Computed values

Crystal	Symmetry	System	Theory	Remark	Result
diamond (carbon)	-	substitutional As impurity paired with a C vacancy, energetically preferred configuration in each charge state	HSE06	-	relaxation volume (charge +1, Fermi level at the valence band top) 5.2 Å³; relaxation volume (charge +1, Fermi level at the conduction band bottom) 6.1 Å³; slope of the formation energy with tensile biaxial strain in the (001) plane (charge +1, Fermi level at the valence band top) -271 meV/%; slope of the formation energy with tensile strain under uniaxial stress along [110] (charge +1, Fermi level at the valence band top, minimum over orientations) -286 meV/%; slope of the formation energy with tensile strain under uniaxial stress along [110] (charge +1, Fermi level at the valence band top, maximum over orientations) 18 meV/%
titanium disilicide	Fddd	substitutional Al impurity at the Si site, cell axes in order of increasing length a, b, c	r2SCAN	-	relaxation volume (192-site supercell) 3.8 Å³; distance from the defect atom to the nearest Si atom 2.55 Å; Bader charge of the Al defect atom 0.98 e
c-elemental silicon	-	substitutional In impurity paired with a Li interstitial, energetically preferred configuration in each charge state	r2SCAN	-	relaxation volume (charge 0) 17.0 Å³; slope of the formation energy with tensile biaxial strain in the (001) plane (charge 0) -130 meV/%; slope of the formation energy with tensile strain under uniaxial stress along [110] (charge 0, minimum over orientations) -70 meV/%; slope of the formation energy with tensile strain under uniaxial stress along [110] (charge 0, maximum over orientations) -52 meV/%
nickel monosilicide	Pnma	N bound to the Ni vacancy, nitrogen with 3 Si and 1 Ni in its coordination shell	r2SCAN	rough, from a coarse k-mesh	relaxation volume 2.6 Å³
monoclinic hafnium dioxide	-	substitutional Fe impurity at the Hf site, energetically preferred configuration in each charge state	HSE06	not checked against measurements	relaxation volume (charge -2, Fermi level at the valence band top) 3.0 Å³; relaxation volume (charge -2, Fermi level at the conduction band bottom) 2.9 Å³
α-aluminium oxide	-	substitutional Cu impurity at the Al site, energetically preferred configuration in each charge state	DD-r2SCAN	not checked against measurements	relaxation volume (charge -2, Fermi level at the valence band top) 9.2 Å³; relaxation volume (charge -2, Fermi level at the conduction band bottom) -6.9 Å³; slope of the formation energy with tensile biaxial strain in the (001) plane (charge -2, Fermi level at the valence band top) -452 meV/%; slope of the formation energy with tensile strain under uniaxial stress along [100] (charge -2, Fermi level at the valence band top) -159 meV/%
CuAl2	I4/mcm	off-center B on Al's site	r2SCAN	-	relaxation volume (192-site supercell) -4.4 Å³; distance from the defect atom to the nearest Al atom 2.20 Å; displacement of the B defect atom from the center of its site 1.25 Å; Bader charge of the B defect atom -2.04 e
4H-carborundum	-	N interstitial, energetically preferred configuration in each charge state	r2SCAN	not checked against measurements	relaxation volume (charge -1, Fermi level at the valence band top) 10.8 Å³; relaxation volume (charge -1, Fermi level at the conduction band bottom) 10.4 Å³; slope of the formation energy with tensile biaxial strain in the (001) plane (charge -1, Fermi level at the valence band top) -365 meV/%; slope of the formation energy with tensile strain under uniaxial stress along [100] (charge -1, Fermi level at the valence band top, minimum over orientations) -223 meV/%; slope of the formation energy with tensile strain under uniaxial stress along [100] (charge -1, Fermi level at the valence band top, maximum over orientations) 9 meV/%
zinc blende gallium(III) phosphide	F-43m	substitutional O impurity at the P site, energetically preferred configuration in each charge state	HSE06	not checked against measurements	relaxation volume (charge -1, Fermi level at the valence band top) -15.7 Å³; relaxation volume (charge -1, Fermi level at the conduction band bottom) -12.6 Å³; slope of the formation energy with tensile biaxial strain in the (001) plane (charge -1, Fermi level at the valence band top, minimum over orientations) 40 meV/%; slope of the formation energy with tensile biaxial strain in the (001) plane (charge -1, Fermi level at the valence band top, maximum over orientations) 215 meV/%; slope of the formation energy with tensile strain under uniaxial stress along [110] (charge -1, Fermi level at the valence band top, minimum over orientations) -24 meV/%; slope of the formation energy with tensile strain under uniaxial stress along [110] (charge -1, Fermi level at the valence band top, maximum over orientations) 112 meV/%
cubic yttrium(III) oxide	-	substitutional F impurity at the O site paired with a substitutional F impurity at the O site, energetically preferred configuration in each charge state	HSE06	not checked against measurements	relaxation volume (charge -1, Fermi level at the valence band top) 10.5 Å³; relaxation volume (charge -1, Fermi level at the conduction band bottom) 5.8 Å³
monoclinic zirconium oxide	P21/c	substitutional C impurity at the O site paired with a substitutional N impurity at the O site, energetically preferred configuration in each charge state	r2SCAN	not checked against measurements	relaxation volume (charge +2, Fermi level at the valence band top) 1.5 Å³; relaxation volume (charge +2, Fermi level at the conduction band bottom) 1.8 Å³
monoclinic gallia	-	substitutional Co impurity at the Ga site, energetically preferred configuration in each charge state	DD-r2SCAN	not checked against measurements	relaxation volume (charge -1, Fermi level at the valence band top) 4.0 Å³; relaxation volume (charge -1, Fermi level at the conduction band bottom) -3.2 Å³
hexagonal La2O3	P-3m1	vanadium (V, which isn't a vacancy) on La's site, in its lowest form at each charge	DD-r2SCAN	not checked against measurements	relaxation volume (charge +2, Fermi level at the valence band top) 4.5 Å³; relaxation volume (charge +2, Fermi level at the conduction band bottom) 5.4 Å³; slope of the formation energy with tensile biaxial strain in the (001) plane (charge +2, Fermi level at the valence band top) 207 meV/%; slope of the formation energy with tensile strain under uniaxial stress along [100] (charge +2, Fermi level at the valence band top) 40 meV/%
wurtzite aluminium nitride	-	substitutional Mn impurity at the Al site, energetically preferred configuration in each charge state	HSE06	not checked against measurements	relaxation volume (charge -1, Fermi level at the valence band top) 6.3 Å³; relaxation volume (charge -1, Fermi level at the conduction band bottom) -0.7 Å³; slope of the formation energy with tensile biaxial strain in the (001) plane (charge -1, Fermi level at the valence band top) -226 meV/%; slope of the formation energy with tensile strain under uniaxial stress along [100] (charge -1, Fermi level at the valence band top) -80 meV/%
Nb	Im-3m	H trapped at a vacancy, H next to 5 Nb	r2SCAN	rough, from a coarse k-mesh	relaxation volume -6.5 Å³
wurtzite gallium(III) nitride	-	substitutional As impurity at the Ga site, energetically preferred configuration in each charge state	DD-r2SCAN	not checked against measurements	relaxation volume (charge 0) 5.8 Å³; slope of the formation energy with tensile biaxial strain in the (001) plane (charge 0) 11 meV/%; slope of the formation energy with tensile strain under uniaxial stress along [100] (charge 0) 4 meV/%